Simulation summary

Crystal & Space group & Case & Method & Average volume per atom [Å^3/atom] \\
\hline
tetragonal Cu2MgCa3 & P4/mmm & (100) plane strained biaxially by -0.5% & BEEF-vdW & 26 \\